Computed values

When a CaPb(101) slab in P4/mmm, #123 (11.2 Å thin film) is calculated with r2SCAN+rVV10 (remark: doubtful: it includes the strain energy of another functional's geometry), the surface energy is 0.7 J/m2. We ran r2SCAN+rVV10 on the (11-20) surface of MgPb4S2Se3 in R3m (8.3 Å film) (remark: doubtful: the cells may differ in a second way, such as a distortion that only some of them made, so their differences needn't come from the stated change) and found that its surface energy is 0.4 J/m2. We ran SOGGA on a Sr$_2$AuCu(010) slab in P2$_1$/m, #11 (8.9 Å thin film) (remark: doubtful: it includes the strain energy of another functional's geometry) and found that its surface energy is 0.7 J/m2. When the (11-20) surface of V4InC2As in P-6m2 (7.6 Å film) is calculated with PBEsol, the surface energy is 2.6 J/m2. When the (100) surface of Y2Sc3GaN6 in C2/m (6.9 Å film) is calculated with vdW-DF2 (remark: doubtful: it includes the strain energy of another functional's geometry), the surface energy is 0.8 J/m2. When a SnSi$_8$C(010) slab in Cm, #8 (7.4 Å thin film) is calculated with PBEsol, the surface energy is 1.2 J/m2. We ran PBEsol on a ZnInSn(110) slab in F$\bar{4}$3m, #216 (13.9 Å thin film) and found that its surface energy is 0.5 J/m2. When an AgInSeTe(010) slab in Cc, #9 (8.8 Å thin film) is calculated with WC (remark: doubtful: it includes the strain energy of another functional's geometry), the surface energy is 0.3 J/m2. We ran r2SCAN on a MgAcReO$_6$(11$\bar{2}$0) slab in P312, #149 (5.2 Å thin film) and found that its surface energy is 0.8 J/m2. When an ordered Ta$_{0.75}$Nb$_{0.25}$N(100) slab in Imm2, #44 (5.9 Å thin film) is calculated with PBEsol, the surface energy is 3.3 J/m2. We ran PBEsol on a V$_2$NbTa$_2$C$_5$(110) slab in I4/mmm, #139 (4.3 Å thin film) and found that its surface energy is 1.8 J/m2. When the (110) surface of TiVO4 in C2221 (4.6 Å film) is calculated with PBEsol, the surface energy is 0.5 J/m2. We ran PBEsol on a PtSeTe(11$\bar{2}$0) slab in P3m1, #156 (3.9 Å thin film) and found that its surface energy is 0.7 J/m2. We ran r2SCAN on a Pb$_3$SeTe$_2$(010) slab in Pmmn, #59 (6.4 Å thin film) and found that its surface energy is 0.1 J/m2. When a MgSn$_5$Te$_6$(010) slab in C2/m, #12 (19.8 Å thin film) is calculated with HISS (remark: doubtful: it includes the strain energy of another functional's geometry), the surface energy is 0.3 J/m2. We ran PBEsol on a La$_2$NiSn$_4$(110) slab in Amm2, #38 (6.4 Å thin film) and found that its surface energy is 0.9 J/m2. We ran rev-vdW-DF2 on a PtGaSi(101) slab in P4/nmm, #129 (10.1 Å thin film) (remark: doubtful: it includes the strain energy of another functional's geometry) and found that its surface energy is 1.1 J/m2. When a TlGeI$_3$(010) slab in Pnma, #62 (6.5 Å thin film) is calculated with PBEsol, the surface energy is 0.2 J/m2. When the (0001) surface of V4Mo3 in R-3m (12.4 Å film) is calculated with rMS-RPBEl (remark: doubtful: it includes the strain energy of another functional's geometry), the surface energy is 3.1 J/m2. When a BaPb$_3$(0001) slab in R$\bar{3}$m, #166 (14.2 Å thin film) is calculated with LDA (remark: doubtful: it includes the strain energy of another functional's geometry), the surface energy is 0.5 J/m2. We ran r2SCAN+SOC on a SrRuPF(101) slab in P4/nmm, #129 (14.5 Å thin film) (remark: doubtful: it includes the strain energy of another functional's geometry) and found that its surface energy is 1.2 J/m2. When the (110) surface of MgPd2Sb in Fm-3m (11.4 Å film) is calculated with r2SCAN, the surface energy is 0.8 J/m2. We ran MACE-MPA-0 (machine-learned potential) on a Sr$_2$RuCuO$_6$(100) slab in I4/m, #87 (5.2 Å thin film) and found that its surface energy is 0.6 J/m2. When a HfTaC$_2$(110) slab in P4/nmm, #129 (9.0 Å thin film) is calculated with r2SCAN, the surface energy is 1.6 J/m2. When the (110) surface of Na5Cl4Br in C2/m (11.4 Å film) is calculated with HSE06, the surface energy is 0.4 J/m2. We ran rev-vdW-DF2 on an YIr$_4$Ga$_6$(001) slab in I$\bar{4}$2m, #121 (13.8 Å thin film) (remark: doubtful: it includes the strain energy of another functional's geometry) and found that its surface energy is 1.7 J/m2. We ran HSE06 on a M-fergusonite LuNbO$_4$(110) slab (4.7 Å thin film) and found that its surface energy is 1.0 J/m2. We ran SCAN+rVV10 on the (11-20) surface of Pd2CuIn in P3m1 (8.7 Å film) (remark: doubtful: it includes the strain energy of another functional's geometry) and found that its surface energy is 0.7 J/m2. When the (100) surface of SrAg2SbAs in P4/nmm (4.6 Å film) is calculated with r2SCAN, the surface energy is 0.6 J/m2. When a PbTe$_2$(001) slab in Pa$\bar{3}$, #205 (3.8 Å thin film) is calculated with PBEsol, the surface energy is 0.3 J/m2. We ran r2SCAN on the (100) surface of MgCuZn2Se4 in I-42m (8.4 Å film) and found that its surface energy is 0.9 J/m2. When a LaPdAuSn$_2$(100) slab in P4/nmm, #129 (6.9 Å thin film) is calculated with PBEsol, the surface energy is 1.1 J/m2.